DFT results

1. OH-terminated amorphous InGaZnO4 (6.9 OH nm⁻²), O atom (in Cl2HOZr; bonded to H and Zr, and to In of the surface) of the adsorbed product of the step O-ZrCl3* + H2O → O-ZrCl2(OH)* + HCl (earlier: ZrCl4 binds at O-H and loses Cl as HCl), surface coverage 0.86 nm⁻²: r²SCAN on r²SCAN+rVV10 geometries (remark: one small patch, and a learned potential made the glass; the surface is metastable, as it has a lower form; the product may have lower forms) ground-state q_Bader(O) -1.33 e, net Bader charge of the core-ionized oxygen atom, core-hole charge included -0.82 e, core-hole-induced increase in the adsorbate's Bader electron count (overestimates CT) 0.23
2. wurtzite AlN with Sc on 50% of the cation sites, (0001) film at +1% biaxial strain, one quasi-random Al24Sc24N48 cell, lowest unconstrained path found for polarization reversal in 48 formula units: HSE06 on r²SCAN+rVV10 geometries calculated VBM–CBM gap (at the transition state) 2.55 eV
3. polar orthorhombic (Pca21) ZrO2 with In on 6.25% of the cation sites and Nb on 6.25% of the cation sites, no applied stress, one SQS realization with cell contents Zr28In2Nb2O64: r2SCAN (remark: not checked against measurements) average high-frequency dielectric constant ε_∞ 5.10
4. isolated system of one neutral krypton atom and one neutral niobium atom, lowest state found, E(AB) − E(A) − E(B): scalar-relativistic Hartree-Fock (remark: not checked against measurements) two-body interaction energy at 1.3 Å separation 64.39 eV, two-body interaction energy at 1.4 Å separation 44.82 eV, two-body interaction energy at 1.5 Å separation 31.44 eV, two-body interaction energy at 1.6 Å separation 22.11 eV, two-body interaction energy at 1.8 Å separation 10.91 eV, two-body interaction energy at 2 Å separation 5.312 eV
5. an antiparallel bilayer of SnS2 sliding from AbC AcB to AbC BaC stacking, at +2% biaxial strain, sites lettered from the bottom, anions in capitals: rev-vdW-DF2 (remark: the same calculation in r2SCAN+rVV10 missed its lab check; sensitive to the choice of valence shells) Frenkel–Kontorova width of a shear-type domain wall 3.09 nm
6. HfSiO4 (I41/amd), vacancy of Hf next to interstitial H, charge -1, C1 symmetry: PBEsol at r²SCAN's lattice (remark: further local modes may be missing) H–O bond length at the defect 0.996 Å, d(H···O) from the defect H to the closest acceptor it faces 2.051 Å, O–O bond length at the defect 1.476 Å
7. the aqueous cleavage of the Si-H bond of Si(SiH3)(SnH3)(OH)-H (a cluster model of SiGeSn) by OH⁻, 3 further explicit waters, etchant at 1 mol/L, associative path: LC-ωPBE-D3(BJ)/SMD//B3LYP-D4 (remark: this method missed its lab check; the change with temperature is unreliable) log10 of the pseudo-first-order Eyring rate constant per bond in s⁻¹ at 80 °C and 1 mol/L etchant 3.8
8. B2 LiHg, cell and coordinates from the r²SCAN meta-GGA: r²SCAN+SOC + Boltzmann transport with a constant mean free path (remark: not checked against measurements) transverse orbital magnetoresistance Δρ/ρ at Bλ = 100 T nm (averaged over three axes) 0.37 %, transverse orbital magnetoresistance Δρ/ρ at Bλ = 1000 T nm (averaged over three axes) 17 %, longitudinal orbital MR (three-axis average, field × mean free path = 100 T nm) 0.095 %, longitudinal orbital MR (three-axis average, field × mean free path = 1000 T nm) 4.6 %
9. m-hafnia, Ru substitutional on Hf, total magnetic moment 2 μB for q = 0 and 1 μB for q = -1: DD-r²SCAN (remark: the host also self-traps holes; such values missed their lab check) classical (Franck-Condon) emission energy for radiative hole capture at charge -1 2.30 eV, vertical photoionisation energy for hole release from charge state 0 4.06 eV
10. the aqueous oxidation of the Ge-Ge bond of GeH(GeH3)F-GeH3 (a cluster model of germanium) by HO2⁻, 3 further explicit waters, etchant at 1 mol/L, multistep oxidation: r²SCAN-D4/SMD//B3LYP-D4 (remark: this method missed its lab check) Gibbs free energy of the reactant complex relative to the separated reactants at 25 °C 20.1 kJ/mol, free energy of the adduct intermediate relative to the isolated reactants at 25 °C -12.3 kJ/mol, Gibbs energy at 25 °C of the 2nd TS (forming bond Ge–O, breaking bonds Ge–Ge and O–O) minus that of the separated reactants 26.6 kJ/mol, G(product complex) − G(separated reactants) at 25 °C -369.2 kJ/mol
11. the first transition state in the aqueous cleavage of the Si-N bond of Si(NHSiH3)3-NH2 (a cluster model of silicon nitride) by acid hydrolysis with H3O⁺, 3 further explicit waters, etchant at 1 mol/L, associative path; at this point: Si-O forms: ωB97M-V/SMD//B3LYP-D4 Si-N WBO (bond to leaving group) 0.49, IAO charge on the central Si atom 1.73 e, IAO atomic charge on the departing N atom -0.76 e, Wiberg index of the developing Si···O bond 0.21
12. amorphous In-Ga-Zn oxide (In:Ga:Zn = 2:1:1), O atom (bonded to 3 In and 1 Ga; 2.61 Å from the defect) at interstitial H (charge -1; as H on metal; nearest metals Ga at 1.5 Å, In at 2.3 Å, In at 2.9 Å, In at 3.1 Å and In at 3.3 Å): r2SCAN (remark: not checked against measurements; a learned potential made the glass; usually not the lowest form at this charge; includes a lasting rearrangement of the glass; without the cell's charged background, about 0.2 eV higher per unit of positive charge; with the core hole its sign may differ) initial-state O 1s core-level binding energy shift relative to the O average in the defect-free film 0.61 eV, defect-induced initial-state shift in the O 1s binding energy of the same atom 0.01 eV
13. amorphous indium gallium oxide with an atomic In:Ga ratio of 1:1, O atom (bonded to 1 In and 2 Ga; 3.95 Å from the defect) at an O vacancy holding two H (charge +2; as one H on metal and a hydroxyl; the missing O was bonded to 1 In and 2 Ga; nearest metals Ga at 1.8 Å, Ga at 1.9 Å, In at 2.4 Å, Ga at 3.4 Å and In at 3.8 Å): r2SCAN (remark: such values missed their lab check; a learned potential made the glass) ¹⁷O quadrupolar coupling constant C_Q 6.14 MHz, η (EFG) 0.50
14. Co at the (11-23)[1-100] symmetric tilt grain boundary of hcp Ru, 1 solute atom per 0.83 nm²: r2SCAN (remark: only its sign was checked against measurements; the host has moments that may be an artifact) Rice-Wang strengthening energy per solute atom (positive = strengthening, negative = embrittling), solute in its most stable site on either fracture surface -0.55 eV, segregation-induced change in ideal work of fracture per unit area, solute at its most stable site on either fracture surface -0.11 J/m^2
15. hydroxylated monoclinic ZrO2(-111), with 4.5 bridging OH per nm², reaction C4H9S* + H2 → BuSH + H* at a full inhibitor layer of butanethiol (bound by BuSH + OH* → C4H9S* + H2O; 3.0 per nm²), 1.33 nm² cell: ωB97M-V//r²SCAN+rVV10 (remark: r2SCAN+rVV10 missed its lab check on layers' densities and losses; the reference surface relaxed to a lower form; the surface rearranged as it relaxed) reaction energy to the adsorbed products, relative to the separated reactants 0.63 eV, overall reaction energy, separated reactants to separated products 1.92 eV, desorption energy E_des of the gas-phase product 1.29 eV
16. La2Al3Ge4 (No. 64), r2SCAN-optimized geometry with lattice parameters a < c < b: r2SCAN ρ₀λ product along a (constant mean free path approximation) 17.6 ×10⁻¹⁶ Ω m², ρ₀λ product along b (constant mean free path approximation) 50.5 ×10⁻¹⁶ Ω m², resistivity–mean free path product for transport along c, constant-λ approximation 33.2 ×10⁻¹⁶ Ω m², ρ·λ (constant-MFP model, with ρ taken as 3/Tr σ) 28.1 ×10⁻¹⁶ Ω m²
17. one Sb atom on free-standing monolayer 1H-MoS2 with Nb in place of one Mo: rev-vdW-DF2 on r²SCAN+rVV10 geometries (remark: not checked against measurements; assumes that the spin changes freely) energy barrier for passing through the monolayer from the landing site 6.46 eV
18. isolated system of one neutral argon atom and one neutral cadmium atom, lowest-energy state found, classical scattering from the repulsive branch, as a function of c.m. collision energy: scalar-relativistic Hartree-Fock (remark: not checked against measurements) diffusion cross-section Q⁽¹⁾ at E = 100 eV 4.32 Å², diffusion cross-section Q⁽¹⁾ at E = 300 eV 2.53 Å², diffusion cross-section Q⁽¹⁾ at E = 1000 eV 1.35 Å²
19. gaseous Ru(allyl)2(CO), name: bis(allyl)(carbonyl)ruthenium: ωB97M-V//ωB97X-D3(BJ) (remark: not checked against measurements) vertical ionization energy 7.81 eV, AIE 6.76 eV, VEA 0.35 eV, adiabatic electron affinity (EA_a) 0.80 eV, VDE of the anion 1.16 eV
20. O vacancy in a stack of amorphous HfO2 and amorphous SiO2 between TiN(001) electrodes with 1.7 more O per nm², 4.5 Å from the electrode's outer plane at interface 1 (with the amorphous HfO2), in the amorphous HfO2, at a site bonded to 3 Hf, 8.6×10¹³ per cm²: LAK (remark: one site in one model; only metastable here; not checked against measurements) defect formation energy for electrons exchanged with the electrode Fermi level, with respect to O2 molecules 6.75 eV, scavenging energy for moving this site's O to an interstitial site inside the electrode (negative = favourable) 8.48 eV, ΔE_scav for O from this site into a N vacancy already present in the electrode (< 0 favourable) 2.26 eV, interface segregation energy of O from this site, nearer interface (negative if favourable) 1.74 eV
21. BaGa2H2 (No. 164), cell and coordinates from the r²SCAN meta-GGA: PBEsol ρ₀λ product along a (constant mean free path approximation) 108 ×10⁻¹⁶ Ω m², resistivity–mean free path product for transport along c, constant-λ approximation 142 ×10⁻¹⁶ Ω m², ρ·λ (constant-MFP model, with ρ taken as 3/Tr σ) 117 ×10⁻¹⁶ Ω m²
22. bare Mo(110), reaction ZnEt2 → ZnC2H5* + C2H5* (ZnEt2 = diethylzinc), 1.12 nm² cell: optB88-vdW//r²SCAN+rVV10 (remark: not checked against measurements) reaction energy to the adsorbed products, relative to the separated reactants -2.35 eV
23. amorphous In-Ga-Zn oxide (In:Ga:Zn = 3:1:2), O atom (bonded to 1 In and 3 Zn; 3.25 Å from the defect) at interstitial H (charge -1; as a hydroxyl; nearest metals Ga at 2.3 Å, In at 2.7 Å, In at 2.7 Å, Zn at 3.1 Å and In at 3.2 Å): LAK on r²SCAN geometries (remark: such values missed their lab check; a learned potential made the glass; metals trap two of the electrons, and in HSE06 such forms are almost never as stable as charge +1; includes a lasting rearrangement of the glass) ¹⁷O quadrupolar coupling constant C_Q 2.52 MHz
24. bare bixbyite Y2O3(111), surface O atom (bonded to H and 3 Y; 0.2 Å above the adsorbate-free surface's top heavy atom) beside reacted acetic acid (split into C2H3O2 (on Y) and H (on O)), coverage 0.52 per nm²: PBEsol ΔSCF on r²SCAN+rVV10 geometries (remark: its lab check passed, but had no case like this; other products may be lower) O 1s core ionization energy (relative to the vacuum level of the surface with no adsorbate, calibrated using one experimental peak) 536.56 eV, E_B(O 1s) − E_B(substrate O 1s) 2.52 eV